Computed values

[SevenNet-0 (machine-learned potential)] tetragonal Al2Ga4P3Sb3 (space group P-4m2, no. 115), -2.4% [110] uniaxial strain: energy relative to the unstrained structure = 1.925 meV per atom, stress along the uniaxial loading direction (positive for tension) = -0.995 GPa
[SevenNet-l3i5+D3(BJ) (machine-learned potential)] β-tin(IV) nitride, -0.75% [0001] uniaxial strain: energy relative to the unstrained structure = 0.570 meV per atom, stress along the uniaxial loading direction (positive for tension) = -1.459 GPa
[PET-OMat-S (machine-learned potential)] tetragonal Ga6N8SiZn (space group P-42m, no. 111), sheared by +1.2% between the [110] and [001] axes: energy relative to the unstrained structure = 0.751 meV per atom, shear stress σs = 1.726 GPa
[PET-MAD-S 1.6 (machine-learned potential)] PdAu (space group R-3m), +0.5% biaxial strain in the (0001) plane: energy relative to the unstrained structure = 0.450 meV per atom, mean in-plane stress σ∥ (positive = tensile) = 0.882 GPa